compound & system & functional & remark & Hf-177 isotropic HFCC [MHz] & ¹⁷⁷Hf dipolar HFC A$_{dip}$ (A∥ = A$_{iso}$ + 2A_dip) [MHz] \\
\hline
ferroelectric orthorhombic hafnium oxide & Mg at the Hf position, charge -1, spin 1/2, about C1 symmetry, nucleus: Hf with 7 O at 2.02 to 2.24 Å, 2.24 Å from the atom with the most spin & r²SCAN on HSE06 geometries & this charge is never the stable one; the electron may be partly the host's own; the isotropic part lacks core polarization & -15.8 & 0.27 \\